r²SCAN+rVV10 predicts that Ag$_{2}$MgSnSe$_{4}$ in I-42m has a density of 5.19 g/cm³, an energy above competing phases of 32 meV/atom and a cohesive energy of 3.35 eV/atom.